We ran r2SCAN on Li₂MgIrSi [No. 160] and found that its mass density is 6.11 g/cm3, its E_coh is 3.82 eV per atom and its density of states at the Fermi energy is 0.145 per eV per atom.

We ran derived from harmonic phonons (r2SCAN+U, with PBEsol+U's Born charges) on La₇Mo₇O₃₀ [No. 148] and found that its harmonic volumetric phonon heat capacity ρc_v at 298 K calculated with r²SCAN+U is 2.42 MJ/(m³·K).

We ran r2SCAN+rVV10 on Li₄(CN₂)S [No. 123] and found that its highest hole effective mass in any crystal direction is 1.18 m_0, its VB1–VB2 splitting at the VBM is 0.00 eV, its minimum CB to CB+1 separation ΔE_min around the CBM is 2.49 eV and its smallest vertical energy distance from the hole band to the next band near the VB edge is 0.00 eV.

When rutile SnO2 [P42/mnm] is calculated with r2SCAN+rVV10, the DOS effective mass of electrons m_de is 0.22 m_0, the lightest principal electron mass is 0.20 m_0, the electron effective mass in the heaviest direction is 0.24 m_0, the DOS effective mass m_d* for holes is 1.50 m_0, the m_h* along the lightest direction is 1.44 m_0 and the highest hole effective mass in any crystal direction is 1.90 m_0. Experiment gives it an electron mass of 0.3 m_e (density-of-states).

When colquiriite-type LiCaGaF₆ (temperature: 300) is calculated with Boltzmann equation in PET-MAD, on a structure that the potential relaxed and DFT didn't, the average κ_L at 300 K (MLIP, BTE) is 4.14 W/mK, the κ_L along the highest-κ_L direction (BTE, MLIP, 300 K) is 4.33 W/mK, the lowest principal lattice thermal conductivity (LTC) at 300 K from a phonon BTE calculation with a machine learning potential (MLP) is 3.78 W/mK, the lattice thermal conductivity anisotropy ratio κ_max/κ_min at 300 K (BTE, machine-learned potential) is 1.15, the κ_L,avg (300 K, isotopically pure, BTE, MLIP) is 4.15 W/mK and the average phonon linewidth as a percentage of frequency at 300 K from a BTE calculation with a machine learning potential (MLP) is 3.8 %.

When W₂B₇ [No. 164] (wavelength: 633, thickness: 10) is calculated with r2SCAN, the lowest plasma energy E_p over electric-field directions is 2.35 eV, the ω_p,mid/ω_p,max (principal values) is 0.66, the 633 nm reflectivity is 52 %, the plasmonic quality factor −ε_1/ε_2 at 633 nm is 0.00, the CIE L* is 76 and the a* (CIE 1976 L*a*b*) is -2.

When ThSiI [No. 164] is calculated with PBEsol, the λ⟨ω²⟩ is 158 meV² and the logarithmically averaged phonon energy ħω_log is 16.2 meV.

When CaCdGe [P-62m] is calculated with PBEsol, at 300 K with vibrations, the V(300 K) from PBEsol including phonons is 22.69 Å³ per atom.